compound, symmetry, method, result
Er4Sb3, "I-43d, no. 220", r2SCAN+rVV10, "electrons per atom (filled shells, Er 5d) 2.2; band centre from the Fermi level (filled shells, Er 5d) -2.53 eV; electrons per atom (filled shells, Sb 5s) 1.5; band centre from the Fermi level (filled shells, Sb 5s) -10.02 eV; electrons per atom (filled shells, Sb 5p) 3.7; band centre from the Fermi level (filled shells, Sb 5p) -3.24 eV"
Mg8RhBi2, "C2/m, no. 12", r²SCAN, "electrons per atom (filled shells, Rh 4d) 9.0; band centre from the Fermi level (filled shells, Rh 4d) -2.51 eV; electrons per atom (filled shells, Bi 6s) 1.9; band centre from the Fermi level (filled shells, Bi 6s) -11.68 eV; electrons per atom (filled shells, Bi 6p) 4.8; band centre from the Fermi level (filled shells, Bi 6p) -3.22 eV"
ZnGa3Sb4, "I-42m, no. 121", r2SCAN+rVV10, "electrons per atom (filled shells, Zn 3d) 10; band centre from the Fermi level (filled shells, Zn 3d) -6.87 eV; electrons per atom (filled shells, Ga 4s) 1.2; band centre from the Fermi level (filled shells, Ga 4s) -6.55 eV; electrons per atom (filled shells, Ga 4p) 2.0; electrons per atom (filled shells, Sb 5s) 1.5"
SrNbF6, R-3m, r²SCAN, "electrons per atom (filled shells, Nb 4d) 2.5; band centre from the valence band top (filled shells, Nb 4d) -5.78 eV; electrons per atom (filled shells, F 2p) 5.6; band centre from the valence band top (filled shells, F 2p) -6.59 eV"
Cr2Ni9Sn, "P4/mmm, no. 123", r²SCAN, "electrons per atom (filled shells, Cr 3d) 5.1; band centre from the Fermi level (filled shells, Cr 3d) -2.39 eV; electrons per atom (filled shells, Ni 3d) 8.9; band centre from the Fermi level (filled shells, Ni 3d) -2.01 eV; electrons per atom (filled shells, Sn 5s) 1.4; band centre from the Fermi level (filled shells, Sn 5s) -8.74 eV"
Cs4CuAgP2, C2/m, r2SCAN+rVV10, "electrons per atom (filled shells, P 3p) 4.6; band centre from the valence band top (filled shells, P 3p) -1.49 eV"
CaMo3O(PO4)3, "P2_1/m, no. 11", r2SCAN+U, "electrons per atom (filled shells, Mo 4d) 4.0; band centre from the valence band top (filled shells, Mo 4d) -3.41 eV; electrons per atom (filled shells, P 3p) 1.0; band centre from the valence band top (filled shells, P 3p) -7.47 eV; electrons per atom (filled shells, O 2p) 5.0; band centre from the valence band top (filled shells, O 2p) -5.18 eV"
Ca2Rh4GeSb3, "P-4m2, no. 115", r²SCAN, "electrons per atom (filled shells, Sb 5s) 1.6; band centre from the Fermi level (filled shells, Sb 5s) -10.31 eV; electrons per atom (filled shells, Sb 5p) 3.5; band centre from the Fermi level (filled shells, Sb 5p) -3.92 eV"
Co8Cu, "I4/mmm, no. 139", r²SCAN, "electrons per atom (filled shells, Co 3d) 7.8; band centre from the Fermi level (filled shells, Co 3d) -2.89 eV; electrons per atom (filled shells, Cu 3d) 9.7; band centre from the Fermi level (filled shells, Cu 3d) -3.44 eV"
TiSnSe3, P21/m, r2SCAN+rVV10, "electrons per atom (filled shells, Ti 3d) 2.6; band centre from the Fermi level (filled shells, Ti 3d) -2.97 eV; electrons per atom (filled shells, Sn 5s) 1.8; band centre from the Fermi level (filled shells, Sn 5s) -6.26 eV; electrons per atom (filled shells, Sn 5p) 1.8; electrons per atom (filled shells, Se 4p) 4.5"
Rb2KPbCl6, P21/c, r2SCAN+rVV10, "electrons per atom (filled shells, Rb 4p) 6.0; band centre from the valence band top (filled shells, Rb 4p) -9.40 eV; electrons per atom (filled shells, K 3p) 6.0; band centre from the valence band top (filled shells, K 3p) -12.13 eV; electrons per atom (filled shells, Pb 6s) 1.7; band centre from the valence band top (filled shells, Pb 6s) -6.68 eV"
HoCoC, "P4_2/mmc, no. 131", r²SCAN, "electrons per atom (filled shells, Ho 5d) 2.1; electrons per atom (filled shells, Co 3d) 7.6; band centre from the Fermi level (filled shells, Co 3d) -2.54 eV; electrons per atom (filled shells, C 2p) 3.4; band centre from the Fermi level (filled shells, C 2p) -3.40 eV"